DFT results

With DD-PBE0 on HSE06 geometries, we obtain for C substituting for B complexed with C substituting for B (C_B–C_B) in c-BN (q = -1, S = 1/2, approximately C1 symmetry) (remark: this charge is never the stable one) a net spin on all the B atoms of 0.11 electrons, a net spin on all the C atoms of 0.51 electrons and a net spin on all the N atoms of 0.38 electrons.